First-principles data

crystal; case; theory; remark; total barrier to moving the same area of domain wall with no defect present [eV]
substitutional Si on the Ga site at the 180° domain wall lying in the (11-20) plane of wurtzite GaN; armchair IDB, q = +1, 1 defect per 114 Å² of wall, rigid planar wall motion; PBEsol on r2SCAN+rVV10 geometries; not checked against measurements; 2.176